zinc blende CdTe, As atom occupying a Te lattice site (AsTe), charge -1, atom: Te with 4 Cd at 2.82 to 2.89 Å, 4.6 Å from the defect; r2SCAN; Te Bader charge q (ground state): -0.60 e; shift in the QTAIM atomic charge of Te from its value in the defect-free crystal: 0.00 e